r2SCAN+rVV10 run on short-circuited capacitor of monoclinic P21/c HfO2 (001) between Ta-terminated TaN(111) electrodes, 8 cation planes thick, clamped to the polar phase's lattice, twofold axis a along the polar phase's long axis, rock-salt TaN strained to fit the film, abrupt single-domain model (remark: not checked against measurements) finished: P_z(mid-film structure) − P_z(cubic fluorite) at zero field = 0.0 μC cm⁻², D (mid-film) = 0.0 μC cm⁻², perpendicular strain ε_⊥ at the centre of the film, measured from bulk with the same in-plane lattice = 0.2 %